Q: What does DFT (PBEsol) give for ScAlN₂ [P3m1, #156]?
A: The mean electron mass is 1.08 m_e.

Q: What does AM05 give for GaB₂N₂P [I4̄m2, #119] (remark: doubtful)?
A: The mean electron mass is 0.40 m_e.

Task: estimate the LAK result for cubic barium fluoride [Fm3̄m, #225] (at 2.5 GPa).
Answer: mean electron mass 0.50 m_e

Q: What does r2SCAN meta-GGA give for Nowotny–Juza lithium zinc phosphide (at 4 GPa)?
A: The mean electron mass is 0.31 m_e.

Experimentally, unstrained ZnSe (phase not stated) has an electron mass of 0.17 m_e (300 K, zincblende and wurtzite not distinguished).
Task: estimate the PBEsol+D3(BJ) result for zinc(II) selenide (on the lattice of ZnS).
Answer: mean electron mass 0.11 m_e

Task: estimate the DFT-LDA result for CaAl₂C₂ [P3̄m1, #164].
Answer: mean electron mass 0.38 m_e

Q: What does r2SCAN meta-GGA give for Na₅Li₃Te₄ [P4̄3m, #215]?
A: The mean electron mass is 0.25 m_e.

In experiments on CdTe (F-43m), the electron mass is 0.1 m_e (298 K).
Task: estimate the DFT (PBE) result for cadmium telluride.
Answer: mean electron mass 0.05 m_e